Simulation summary

[r²SCAN+rVV10] CrTe3Se8 (space group P-3m1): magnetic moment = 0.17 μB per atom
[PBEsol] intermetallic CaCoNiSn2 (space group I-4m2): magnetic moment = 0.19 μB per atom